We ran rev-vdW-DF2 on the reaction SiH$_{3}$Cl* → SiH$_{3}$* + Cl* on Si-terminated TaSi$_{2}$(10$\bar{1}$2) precovered with 9.2 Cl per nm² (1.53 nm² cell) (remark: this method missed its lab check on clean surfaces' barriers; the layer has a lower arrangement that the search missed; the barrier may be too high, as the path starts above the reactants' lowest state; the surface itself rearranges; counts from the reactant's rearranged layer; the top may be too high, as its layer is in a higher form than the reactant's; may include a further rebuilding of the surface; the layer is metastable; it binds differently on the clean surface) and found that its ΔE$_{TS}$ relative to the clean surface (gas-phase reference for both) is 3.30 eV.
We ran ωB97M-V/C-PCM//B3LYP-D4 on the solution-phase reaction CH$_{3}$C(O)OOH + Si(NH$_{2}$)$_{3}$(SiH$_{3}$) → CH$_{3}$COOH + Si(NH$_{2}$)$_{3}$(OSiH$_{3}$) (solvent: water) (undissociated molecules at 1 mol/L in pure water, no explicit solvent) (remark: checked against only a few measurements) and found that its ΔG of reaction (25 °C) is -550.3 kJ mol⁻¹.
When an O atom (in C8H19N2OW; bonded to H and W; accepting an H bond from O) of the adsorbed product of the step O-W(NtBu)2(NMe2)* + H2O → O-W(NtBu)2(OH)* + HNMe2 (earlier: W(NtBu)2(NMe2)2 binds at O-H and loses NMe2 as HNMe2) on am-InGaZnO$_{4}$ with a surface OH concentration of 6.9 per nm² (coverage 0.86 per nm²) is calculated with PBEsol ΔSCF on r2SCAN+rVV10 geometries (remark: not checked against measurements; one small patch, and a learned potential made the glass; the surface is metastable, as it has a lower form; the product may have lower forms), the oxygen 1s core-electron binding energy shift (ΔCEBE) from O bonded to 2 H in gaseous H$_{2}$O is -3.35 eV.
We ran TASK on N_O defect near the interface between amorphous HfO$_{2}$ and the amorphous InGa$_{3}$Zn$_{2}$O$_{8}$ beneath it (5.5 Å into the amorphous HfO2 from interface 1, at a site bonded to 4 Hf) (remark: one site in one model; includes a wider rearrangement of the stack; the same calculation in HSE06 missed its lab check) and found that its Fermi level above the amorphous InGa$_{3}$Zn$_{2}$O$_{8}$ VBM at which charge states +2 and -1 have equal formation energy is 1.80 eV.